Computed values

Compound; System; Method; Remark; Minimum segregation energy over all sites, relative to a substitutional site in bulk Al (negative if bound) [eV]
silicon impurity at the CSL Σ5 (210)[001] symmetric tilt boundary in fcc aluminum; A = 0.89 nm² per solute; PBEsol; the same calculation in r2SCAN missed its lab check; -0.26